Calculated properties

| crystal | method | remark | result |
|---|---|---|---|
| Pbca PdS2(001) on Pnma YScO3(100) | r²SCAN+rVV10 | - | ideal work of separation 0.47 J/m2; shortest film–substrate distance 2.62 Å; interfacial dipole -0.05 eV |
| A15 Nb3Au(100) on hexagonal YB2(10-11) | r²SCAN+rVV10 | - | ideal work of separation 3.37 J/m2; shortest film–substrate distance 2.26 Å; interfacial contact potential 1.25 eV |
| cubic ZrIr3(100) on half-Heusler HoNiSb(100) | r²SCAN+rVV10 | this method failed a lab check: work of separation | ideal work of separation 3.69 J/m2 |
| tetragonal Hf3Te2(001) on tetragonal CuGaS2(101) | r²SCAN+rVV10 | this method failed a lab check: work of separation | ideal work of separation 0.28 J/m2 |
| I4/mmm VNi3(101) on P63mc ZnS(10-10) [4H polytype] | r²SCAN+rVV10 | this method failed a lab check: work of separation | ideal work of separation 2.24 J/m2 |
| tetragonal AlGaAs2(001) [zincblende (100)] on TiO2(100) (P42/mnm) | r²SCAN+rVV10 | - | ideal work of separation 0.39 J/m2; shortest film–substrate distance 1.96 Å; interfacial dipole -0.27 eV |
| orthorhombic perovskite LaCrO3(100) on rhombohedral ZnSnO3(11-20) | r²SCAN+rVV10 | - | ideal work of separation 3.02 J/m2; shortest film–substrate distance 2.01 Å; interfacial dipole -1.53 eV |
| hexagonal InN(10-10) on orthorhombic ZnAs(001) | r²SCAN+rVV10 | - | ideal work of separation 1.81 J/m2; shortest film–substrate distance 1.95 Å; interfacial dipole -0.25 eV |
| cubic PbSe(110) on rhombohedral MgPSe3(0001) | r²SCAN+rVV10 | - | ideal work of separation 0.27 J/m2; shortest film–substrate distance 3.52 Å; interfacial dipole 0.12 eV |
| I41/amd YSi2(103) on P63/mmc MoTe2(0001) | r²SCAN+rVV10 | this method failed a lab check: work of separation | ideal work of separation 0.40 J/m2 |
| cubic AlP(110) on rhombohedral RbYS2(0001) | r²SCAN+rVV10 | - | ideal work of separation 0.24 J/m2; shortest film–substrate distance 3.69 Å; interfacial dipole 2.44 eV |
| R-3m NaInS2(10-14) on R-3m TlBiS2(01-12) | r²SCAN+rVV10 | - | ideal work of separation 0.62 J/m2; shortest film–substrate distance 2.58 Å; interfacial dipole -0.69 eV |